First-principles data

## BN in F-43m, C on B's site next to O on N's site, charge -1, spin 1/2, about Cs symmetry, nucleus: B with 4 N at 1.52 to 1.59 Å, 2.11 Å from the atom with the most spin, mean of 2 alike
hybrid DFT (HSE06) results
C_Q(¹¹B): 0.33 MHz
asymmetry of the EFG tensor: 0.88
site spin magnetisation (Voronoi-cell integration): 0.014 electrons
s contribution to the site's PAW-sphere spin magnetisation: 0.002 electrons
net p-electron spin within the atom's projector augmented-wave sphere: 0.001 electrons